* K4Br2ClF (space group Imma): r2SCAN+rVV10 electron effective mass along b 0.43 m₀, c-axis electron effective mass 0.46 m₀, electron effective mass m_e* along the a direction 0.47 m₀
* ZnFe3(P2O7)2 (space group P21/c): r2SCAN+U elastic stiffness constant C11 160 GPa, elastic stiffness constant C12 81.5 GPa, elastic stiffness constant C13 78.3 GPa, elastic stiffness constant C22 138 GPa, elastic stiffness constant C23 85.3 GPa, elastic stiffness constant C33 216 GPa
* Pb2CoPoO6 (space group P-1): r2SCAN+U m_h* (7° from b) 1.4 m₀, hole eff. mass (16° from a) 1.6 m₀, valence-band hole effective mass at an angle of 17° to the reciprocal axis c* 9.0 m₀
* Hf3NbGa2 (space group Cmmm): r2SCAN n(Ga 4p) per atom summed over filled states 2.4, occupied Ga 4p band centre relative to E_F -2.38 eV
* Mg(AsF6)2 (space group P-1): r2SCAN+rVV10 effective electron mass at 7° to the b* axis 0.84 m₀, electron effective mass at 8° from the a axis 0.97 m₀, electron effective mass along a direction 10° from [001] 1.0 m₀
* monoclinic KCaPu2Br8 (space group P2/m, no. 10): r2SCAN+rVV10 calculated SOC-corrected band gap 0.00 eV
* trigonal Ti3PO2 (space group P-3m1, no. 164): r2SCAN elastic stiffness constant C11 243 GPa, elastic stiffness constant C12 104 GPa, elastic stiffness constant C13 129 GPa, elastic stiffness constant C33 270 GPa, elastic stiffness constant C44 117 GPa, elastic stiffness constant C14 34.2 GPa
* orthorhombic HoRuB2 (space group Pnma, no. 62): r2SCAN spectral reflectance R(λ) at 450 nm 42 %, spectral reflectance R(λ) at 550 nm 52 %, spectral reflectance R(λ) at 633 nm 51 %, spectral reflectance R(λ) at 650 nm 51 %